Computed values

vdW-DF3-opt1 run on orthorhombic La-Cu-Pd-Au compound LaCuPdAu [#47] finished: density of states within about 0.2 eV of the Fermi level = 0.621 states/eV per atom, mean Fermi velocity = 4.111 10⁵ m/s